Calculated properties

Q: What does r²SCAN give for AlMnNa$_{2}$F$_{7}$ [Imma]?
A: The largest spin moment on one atom is 4.620 μB.

Task: estimate the GGA-PBE result for AuMnAs [P4/nmm] (on the lattice of CuMnAs).
Answer: largest spin moment on one atom 3.090 μB